Calculated properties

HSE06 on r²SCAN geometries predicts that an O atom (bonded to 4 In; 3.71 Å from the defect) at interstitial H (charge +1; as a hydroxyl; nearest metals In at 2.7 Å, In at 2.8 Å, Zn at 2.8 Å, In at 2.9 Å and In at 3.1 Å) in amorphous In-Zn mixed oxide with a molar In-to-Zn ratio of 2:1 (remark: such values missed their lab check; a learned potential made the glass; the sign means little, as η is near 1) has a quadrupole coupling C_Q of ¹⁷O of 1.85 MHz.
r²SCAN predicts that an In atom (with a share of the trapped electrons; neighbours O at 2.18, 2.21, 2.22 and 2.22 Å; H at 2.14 Å; nearest metal Ga at 2.60 Å; 1.55 Å from the defect) at an O vacancy holding one H (charge -1; as H on metal; the missing O was bonded to 1 In, 2 Ga and 1 Zn; nearest metals In at 1.6 Å, Ga at 2.0 Å, Ga at 2.1 Å, Zn at 2.7 Å and Ga at 3.5 Å) in amorphous In-Ga-Zn-O (In:Ga:Zn = 2:3:1) (remark: a learned potential made the glass; it may ionize in a larger cell; metals trap two of the electrons, and in HSE06 such forms are almost never as stable as charge +1) has a gain of s electrons in the atom's sphere (relative to the same atom without the defect) of 0.11.
r²SCAN-D4//ωB97X-D3(BJ) predicts that the gas-phase protolysis YCp3 + HI → YCp2I + CpH (remark: the same calculation in ωB97M-V missed its lab check on transition metals' reaction enthalpies) has a reaction enthalpy at 298 K of -48.3 kJ/mol.
GGA-PBEsol predicts that ZrO2 (polar orthorhombic Pca2₁) doped with Nd on 6.25% of the cation sublattice and charge-balanced by vacancies on 1.56% of O sites (-2% biaxially strained (111) film, disorder represented by a single Zr30Nd2O63 SQS, concerted polarization flip along the tetragonal pathway) (remark: the same calculation in r2SCAN+rVV10 missed its lab check; real films switch at far lower fields) has an intrinsic coercive field from the path's steepest slope (forward) of 20.5 MV/cm and an intrinsic coercive field from the path's steepest slope (backward) of 8.7 MV/cm.
r²SCAN gives Cr at the coincidence interface of Cu(111) with bcc Ta(110) (interfacial solute density of one atom per 0.78 nm², 14:10 surface cells in coincidence at 10.2°, tantalum layer strained by 3.1% and -2.7%) (remark: this method missed its lab check; an idealized interface, with no sites tried inside the Ta; the conductor would break within itself first) a Rice-Wang change in the work of separation per solute atom (negative if embrittling) (solute on the Ta fracture surface) of 0.11 eV and a change in the work of separation per area (solute on the Ta fracture surface) of 0.02 J/m².
HSE predicts that Sc on Mg's site next to interstitial H in MgO in Fm-3m (charge +1, spin 1/2, about C3v symmetry, nucleus: Mg with 6 O at 2.06 to 2.14 Å, 3.62 Å from the atom with the most spin, mean of 6 alike) (remark: this charge is never the stable one; the isotropic part lacks core polarization) has a principal ²⁵Mg hyperfine value (smallest in size) of -0.56 MHz, a principal ²⁵Mg hyperfine value (middle in size) of -0.61 MHz and a principal ²⁵Mg hyperfine value (largest in size) of -1.02 MHz.
harmonic transition-state theory on optB88-vdW//rev-vdW-DF2 predicts that the reaction MoH2Cp2* → MoHCp2* + H* on Mo(110) precovered with 10.3 CO per nm² (1.75 nm² cell) (remark: the same calculation in rev-vdW-DF2 missed its lab check on clean surfaces' barriers; any barrier to entering the layer is left out; may be too fast, as any rise to the separated fragments isn't counted) has a log10 of the reaction probability per collision from the gas (300 °C, if the layer doesn't block it) of 0.0.
PBEsol on r²SCAN geometries predicts that substitutional niobium on an titanium site in a-Ti42Si8N50 (averaged over sites) (remark: not checked against measurements; a learned potential made the glass; other atoms move most in some hops; sites were chosen for an easy hop of the host's atom) has an activation energy of the vacancy hop relative to Ti's own (barrier difference less binding) of 0.28 eV.
r²SCAN predicts that S replacing Sb (S(Sb)) in cubic gallium antimonide (net charge +1 e) has an on-site force constant of S (in any direction) of 5.0 eV/Å².
r²SCAN+rVV10 with HSE06 band edges predicts that Ti replacing Mg (Ti(Mg)) in ordered Mg0.5Zn0.5Se in P-4m2, tetragonal (alloy with ordered site occupancies) (remark: such peaks were too low in GaN; this method missed its lab check on levels) has an emission peak if radiative (hole capture at charge 0) of 1.53 eV.
PBEsol on r²SCAN+rVV10 geometries gives a free-standing (111) slab of polar orthorhombic (Pca21) ZrO2 with 5 cation layers (polar axis [001], replacements of 3 O by 2 N, 1 per side per 46 Å² cell) (remark: not checked against measurements) a vacuum level at the polarization's positive face minus that at its negative face of -0.96 eV.
optB88-vdW//rev-vdW-DF2 gives the reaction SiH3N(CH3)2* → N(CH3)2* + SiH3* on Ni-terminated δ-Ni2Si(100) (axes b < a < c) precovered with 2.9 CH2CHCH2 per nm² (surface cell area 1.05 nm²) (remark: the same calculation in rev-vdW-DF2 missed its lab check on clean surfaces' barriers; the barrier may be too high, as the path starts above the reactants' lowest state; the layer rearranges into a higher form than its reference, and a lower one may exist) an energy of the transition state relative to the gas-phase reactant of -0.29 eV and an energy of the transition state less that on the clean surface, both relative to the gas of 0.97 eV.